First-principles data

CCSD(T)//PBE0-D3(BJ) gives the gas-phase reaction SeHBr → SeH + Br a bond dissociation enthalpy at 298 K of 201.1 kJ/mol.

PBE0-D3(BJ) predicts that the gas-phase reaction SeH(OSiMe3) → SeH + OSiMe3 (remark: not checked against measurements) has a bond dissociation enthalpy at 298 K of 254.3 kJ/mol and a reaction entropy at 298 K and 1 bar of 147 J/(mol K).

ωB97M-V//PBE0-D3(BJ) predicts that the gas-phase reaction Nb(NtBu)(NEtMe)3 → Nb(NtBu)(NEtMe)2 + NEtMe (remark: not checked against measurements) has a bond dissociation enthalpy at 298 K of 347.4 kJ/mol, a Gibbs energy of reaction at 298 K and 1 bar of 285 kJ/mol, a Gibbs energy of reaction at 500 K and 1 bar of 241 kJ/mol and a Gibbs energy of reaction at 700 K and 1 bar of 197 kJ/mol.

r2SCAN-D4//PBE0-D3(BJ) gives the gas-phase reaction ZrF(OMe)3 → ZrF(OMe)2 + OMe (remark: not checked against measurements) a bond dissociation enthalpy at 298 K of 451.9 kJ/mol.

ωB97M-V//PBE0-D3(BJ) predicts that the gas-phase reaction Pt(vtms)(CO)3 → Pt(vtms)(CO)2 + CO (vtms: vinyltrimethylsilane) (remark: not checked against measurements) has a bond dissociation enthalpy at 298 K of 5.3 kJ/mol, a Gibbs energy of reaction at 298 K and 1 bar of -37 kJ/mol, a Gibbs energy of reaction at 500 K and 1 bar of -68 kJ/mol and a Gibbs energy of reaction at 700 K and 1 bar of -97 kJ/mol.

ωB97M-V//PBE0-D3(BJ) gives the gas-phase reaction BiF2 → BiF + F (remark: not checked against measurements; spin-orbit coupling is treated only roughly) a bond dissociation enthalpy at 298 K of 363.9 kJ/mol, a Gibbs energy of reaction at 298 K and 1 bar of 332 kJ/mol, a Gibbs energy of reaction at 500 K and 1 bar of 311 kJ/mol and a Gibbs energy of reaction at 700 K and 1 bar of 289 kJ/mol.

ωB97M(2)//PBE0-D3(BJ) predicts that the gas-phase reaction AlH2(CF3) → AlH2 + CF3 (remark: not checked against measurements) has a bond dissociation enthalpy at 298 K of 336.5 kJ/mol.

CCSD(T)//PBE0-D3(BJ) predicts that the gas-phase reaction Zr(CF3)(OMe)3 → Zr(OMe)3 + CF3 (remark: not checked against measurements) has a bond dissociation enthalpy at 298 K of 312.8 kJ/mol.

PBE0-D3(BJ) gives the gas-phase reaction La(NiPr2)3 → La(NiPr2)2 + NiPr2 (remark: not checked against measurements) a bond dissociation enthalpy at 298 K of 339.4 kJ/mol and a reaction entropy at 298 K and 1 bar of 198 J/(mol K).

ωB97M(2)//PBE0-D3(BJ) gives the gas-phase reaction SnH3Cl → SnH2Cl + H a bond dissociation enthalpy at 298 K of 313.9 kJ/mol.

ωB97M(2)//PBE0-D3(BJ) gives the gas-phase reaction CI2 → CI + I a bond dissociation enthalpy at 298 K of 197.8 kJ/mol.

CCSD(T)//PBE0-D3(BJ) predicts that the gas-phase reaction MgCp(OEt) → MgCp + OEt (remark: not checked against measurements) has a bond dissociation enthalpy at 298 K of 403.3 kJ/mol.

PBE0-D3(BJ) predicts that the gas-phase reaction GaCl2(SMe) → GaCl2 + SMe (remark: not checked against measurements) has a bond dissociation enthalpy at 298 K of 309.4 kJ/mol and a reaction entropy at 298 K and 1 bar of 162 J/(mol K).

r2SCAN-D4//PBE0-D3(BJ) predicts that the gas-phase reaction Sn(NEt2)4 → Sn(NEt2)3 + NEt2 (remark: not checked against measurements) has a bond dissociation enthalpy at 298 K of 189.9 kJ/mol.

CCSD(T)//PBE0-D3(BJ) gives the gas-phase reaction Pt(PF3)4 → Pt(PF3)3 + PF3 (remark: not checked against measurements) a bond dissociation enthalpy at 298 K of 112.0 kJ/mol.

ωB97M(2)//PBE0-D3(BJ) gives the gas-phase reaction Co(guan)2 → Co(guan) + guan (guan: N,N'-diisopropyl-2-dimethylamidoguanidinato) (remark: not checked against measurements; a ground state's spin is unsure) a bond dissociation enthalpy at 298 K of 401.7 kJ/mol.

CCSD(T)//PBE0-D3(BJ) gives the gas-phase reaction CoCl2(NH2Me) → CoCl2 + MeNH2 (remark: the program warned about an electronic state) a bond dissociation enthalpy at 298 K of 123.1 kJ/mol.

PBE0-D3(BJ) gives the gas-phase reaction SiF3(NEt2) → SiF2(NEt2) + F a bond dissociation enthalpy at 298 K of 651.2 kJ/mol and a reaction entropy at 298 K and 1 bar of 145 J/(mol K).

PBE0-D3(BJ) predicts that the gas-phase reaction MoCp(allyl)(CO)2 → MoCp(allyl)(CO) + CO (remark: this method missed its lab check; a ground state's spin is unsure) has a bond dissociation enthalpy at 298 K of 221.3 kJ/mol and a reaction entropy at 298 K and 1 bar of 161 J/(mol K).

r2SCAN-D4//PBE0-D3(BJ) predicts that the gas-phase reaction CrO2Cl2 → CrO2Cl + Cl has a bond dissociation enthalpy at 298 K of 332.7 kJ/mol.

CCSD(T)//PBE0-D3(BJ) predicts that the gas-phase reaction SeCl(OiPr) → SeCl + OiPr (remark: not checked against measurements) has a bond dissociation enthalpy at 298 K of 241.6 kJ/mol.

CCSD(T)//PBE0-D3(BJ) predicts that the gas-phase reaction BH2(NEt2) → BH(NEt2) + H (remark: not checked against measurements) has a bond dissociation enthalpy at 298 K of 443.6 kJ/mol.

ωB97M-V//PBE0-D3(BJ) predicts that the gas-phase reaction Co(tfac)3 → Co(tfac)2 + tfac (tfac: trifluoroacetylacetonato) (remark: not checked against measurements; the functionals disagree widely) has a bond dissociation enthalpy at 298 K of 186.6 kJ/mol, a Gibbs energy of reaction at 298 K and 1 bar of 109 kJ/mol, a Gibbs energy of reaction at 500 K and 1 bar of 55 kJ/mol and a Gibbs energy of reaction at 700 K and 1 bar of 1 kJ/mol.

ωB97M(2)//PBE0-D3(BJ) predicts that the gas-phase reaction GeCl3(hmds) → GeCl3 + hmds (hmds: bis(trimethylsilyl)amido) (remark: not checked against measurements) has a bond dissociation enthalpy at 298 K of 382.7 kJ/mol.